Calculated properties

Calculations on monoclinic ordered Ga₀.₄Al₀.₆Sb [Cm] (under biaxial strain of -4.5% in the (001) plane) with DFT-PBE yield a hole effective mass mh* harmonically averaged over directions of 0.121 m0, an E_strained − E_unstrained of 37.24 meV atom⁻¹ and a mean in-plane stress σ∥ (positive = tensile) of -4.554 GPa. With DFT-PBEsol, we obtain for monoclinic InGa₃Al₂P₆ [Pm] a hole effective mass mh* harmonically averaged over directions of 0.262 m0. With DFT-PBE, we obtain for tetragonal In₂Ga₂Al₃P₇ [I-4m2] a hole effective mass mh* harmonically averaged over directions of 0.246 m0. Calculations on hexagonal La2O3 [P-3m1] (-3% biaxial strain in the (0001) plane) with DFT-r2SCAN yield a hole effective mass mh* harmonically averaged over directions of 1.279 m0. Calculations on tetragonal CsSnClI₂ [P4/mmm] with DFT-PBE yield a hole effective mass mh* harmonically averaged over directions of 0.062 m0. With DFT-r2SCAN, we obtain for trigonal ordered Cd₀.₅Zn₀.₅S₀.₅Se₀.₅ [P3m1] (+3% (11-20) biaxial strain, out-of-plane dimension fixed) a hole effective mass mh* harmonically averaged over directions of 0.382 m0 and a mean in-plane stress σ∥ (positive = tensile) of 3.877 GPa. Calculations on orthorhombic ordered W₀.₅Mo₀.₅O₃ [Amm2] (+1.5% axial strain in the [010] direction) with DFT-PBE (remark: doubtful) yield a hole effective mass mh* harmonically averaged over directions of 1.742 m0. With DFT-PBE, we obtain for Zn8SSe4Te3 [P3m1] a hole effective mass mh* harmonically averaged over directions of 0.252 m0. Calculations on rhombohedral CaGaScN₂ [R3m] with DFT-PBEsol (remark: doubtful) yield a hole effective mass mh* harmonically averaged over directions of 1.269 m0. Calculations on trigonal ordered In₀.₂₅Ga₀.₇₅S [P3m1] with rVV10 yield a hole effective mass mh* harmonically averaged over directions of 0.282 m0, a modulus of rigidity (Hill average) of 19.57 GPa, a polycrystalline Young's modulus (Hill) of 49.26 GPa, a single-crystal elastic constant C11 of 94.40 GPa and a single-crystal elastic constant C12 of 28.18 GPa. With DFT-PBEsol, we obtain for monoclinic LaHO₂ [P2₁/m] (-4.5% (001) biaxial strain, out-of-plane dimension fixed) a hole effective mass mh* harmonically averaged over directions of 3.151 m0, an E_strained − E_unstrained of 39.42 meV atom⁻¹ and a mean in-plane stress σ∥ (positive = tensile) of -11.43 GPa. With DFT-PBE, we obtain for trigonal YScInN₃ [P3m1] (+3.6% shear deformation between [11-20] and [0001]) (remark: doubtful) a hole effective mass mh* harmonically averaged over directions of 0.516 m0. Calculations on monoclinic ordered Ge₀.₅Si₀.₅SSe [C2] (C2 atomic arrangement with 50% mixed pairs) with rSCAN yield a hole effective mass mh* harmonically averaged over directions of 0.560 m0. With DFT-PBE, we obtain for tetragonal ordered Ba₀.₅Sr₀.₅ZrO₃ [P4/mmm] (+6.75% shear deformation between [100] and [001]) (remark: doubtful) a hole effective mass mh* harmonically averaged over directions of 1.227 m0. Calculations on orthorhombic AsSbO₄ [Pnna] with DFT-r2SCAN (remark: doubtful) yield a hole effective mass mh* harmonically averaged over directions of 1.759 m0. With DFT-r2SCAN, we obtain for cubic Cs₂PbSnBr₆ [Fm-3m] (+0.8% axial strain in the [001] direction) a hole effective mass mh* harmonically averaged over directions of 0.122 m0, an E_strained − E_unstrained of 0.314 meV atom⁻¹ and a uniaxial normal stress (compression negative) of 0.366 GPa. Calculations on cubic K₂CuBiBr₆ [Fm-3m] (under 1 GPa pressure) with DFT-PBE yield a hole effective mass mh* harmonically averaged over directions of 0.385 m0. With DFT-PBEsol, we obtain for monoclinic Te₂P₂O₉ [Cc] a hole effective mass mh* harmonically averaged over directions of 2.431 m0. With GLLB-SC, we obtain for hexagonal Be₂YN₂Cl [P-6m2] (remark: doubtful) a hole effective mass mh* harmonically averaged over directions of 1.266 m0. Calculations on monoclinic Cd₆SSe₂Te₃ [Cm] with DFT-PBE (remark: doubtful: the gap is so narrow that the bands may be inverted) yield a hole effective mass mh* harmonically averaged over directions of 0.132 m0. With optB86b-vdW, we obtain for Sr2TiSnO6 [Pmm2] (on the lattice of Ba2TiSnO6) (remark: doubtful) a hole effective mass mh* harmonically averaged over directions of 1.202 m0. Calculations on rhombohedral AgLiNb₂O₆ [R3] (in the NaLiNb₂O₆ lattice) with WC (remark: doubtful) yield a hole effective mass mh* harmonically averaged over directions of 1.962 m0. With PBE+D3(BJ), we obtain for monoclinic ordered MoS₁.₅Se₀.₅ [C2/m] (under biaxial strain of -0.8% in the (100) plane) a hole effective mass mh* harmonically averaged over directions of 0.847 m0, an E_strained − E_unstrained of 2.082 meV atom⁻¹ and a mean in-plane stress σ∥ (positive = tensile) of -2.175 GPa. With DFT-PBE, we obtain for monoclinic ScLuTa₂O₈ [P2] (remark: doubtful) a hole effective mass mh* harmonically averaged over directions of 2.250 m0.